diamond cubic Si in Fd-3m, C on Si's site next to Sb on Si's site, charge 0, spin 1/2, about C3v symmetry, nucleus: Si with 3 Si at 2.34 Å and 1 Sb at 2.57 Å, 4.32 Å from the atom with the most spin, mean of 3 alike; DFT-HSE06 (remark: the isotropic part lacks core polarization); ²⁹Si a_iso: -9.76 MHz; anisotropic part b of the silicon-29 hyperfine interaction (where A∥ = a + 2b): -3.83 MHz